First-principles data

crystal, symmetry, experiment, functional, bulk modulus [GPa]
tetragonal ordered EuRhAl4Si1.5Ge0.5, I4mm, -, MACE-MPA-0 (machine-learned potential), 82
tetragonal NbV4W5, P4/mmm, -, SevenNet-0 (machine-learned potential), 229
Ba3Sr3Au4Zn4As8, C2/m, -, PET-MAD-S 1.6+D3(BJ) (machine-learned potential), 58
antiperovskite Sr3NSb, -, -, DFT (LDA), 57
Hf2Zr2VN5, C2/m, -, PET-OMat-S (machine-learned potential), 239
monoclinic PtCo2CuRuAl5, Cm, -, PET-OMat-S (machine-learned potential), 149
tetragonal ordered Cd0.5Zn0.5Si0.5Ge0.5As2, I-4, -, DFT-PBEsol, 67
monoclinic Ti3V2C5, C2/m, -, DFT-r2SCAN, 286
monoclinic SnSi8C, Cm, -, MACE-MPA-0 (machine-learned potential), 70
monoclinic La4Pd3Rh, Cm, -, MACE-MPA-0 (machine-learned potential), 63
orthorhombic Al2InSb3, Cmc21, -, DFT-PBEsol, 50
tetragonal BaPdZnSb2, P4/nmm, -, DFT-PBEsol, 67
orthorhombic MgCo2As2, Fmmm, -, DFT-PBEsol, 121
orthorhombic ordered Zn0.75Hg0.25S0.75Te0.125Se0.125, Imm2, -, Stillinger-Weber (force field), 76
tetragonal Zr2TiGa2, P4/mbm, -, PET-OMat-S (machine-learned potential), 110
rhombohedral Sr3BiO6, R-3, -, MACE-MPA-0 (machine-learned potential), 68
orthorhombic zinc metasilicate, Pnma, ZnSiO3 (clinopyroxene P21/c): bulk modulus 68 GPa (high-pressure phase), DFT-PBEsol, 262
rhombohedral Co2Cu5, R-3m, -, DFT-PBEsol, 186
orthorhombic NiPd5Si3, Amm2, -, DFT-r2SCAN, 190
monoclinic ordered Al2Se1.5S0.5Te, Cm, -, DFT-r2SCAN, 28
orthorhombic ordered Hg0.25Mg0.75Te, Pmm2, -, PET-OMat-S (machine-learned potential), 34
tetragonal Zr3In2Al, P4/mmm, -, DFT-HSE06, 104
monoclinic W3Al8, C2/m, -, PET-MAD-S 1.6 (machine-learned potential), 150
monoclinic Cd3Hg9S10Se2, Pm, -, Stillinger-Weber (force field), 64